Simulation summary

We ran r2SCAN on PtLa2CaSr in #123 and found that its interband ε2 (0.5 eV) is 50, its interband ε2 (0.75 eV) is 34, its interband ε2 (1 eV) is 25, its interband ε2 (1.25 eV) is 23, its interband ε2 (1.5 eV) is 18 and its interband ε2 (2 eV) is 12. We ran r2SCAN on Sc4PtGa3 in P4/mmm and found that its energy of formation is -0.81 eV/atom. We ran r2SCAN on BiPd6Sr2 in #12 and found that its field gradient Vzz (Sr) is 1.53 ×10²¹ V/m², its field gradient's asymmetry (Sr) is 0.13, its quadrupole coupling size (Sr) is 11.3 MHz, its highest NQR line (Sr) is 1.87 MHz, its field gradient Vzz (Bi) is -17.8 ×10²¹ V/m² and its field gradient's asymmetry (Bi) is 0.72. When GaCu3La2 in #44 is calculated with r2SCAN, the permittivity at 633 nm (ε1) is -7.3 and the permittivity at 633 nm (ε2) is 13. When Ir4La8Ba in #12 is calculated with r2SCAN, the hydrostatic bulk modulus is 30.3 GPa. When NbTi2HfC4 in #10 is calculated with r2SCAN, the states at the Fermi level per eV per atom of its element (Hf 5d) is 0.16, the states at the Fermi level per eV per atom of its element (Ti 3d) is 0.29, the states at the Fermi level per eV per atom of its element (Nb 4d) is 0.33 and the states at the Fermi level per eV per atom of its element (C 2p) is 0.14. We ran r2SCAN on Cu2Rh4Ba3 in #12 and found that its mean Bader charge (Ba) is 1.15 e, its mean Bader charge (Rh) is -0.75 e and its mean Bader charge (Cu) is -0.23 e. When Sn3ZnRh4Ca2 in #115 is calculated with r2SCAN, the absorption of a small sphere in water (400 to 700 nm) is 24 μm²/μm³ and the absorption of a small sphere in water (700 to 1350 nm) is 5.4 μm²/μm³.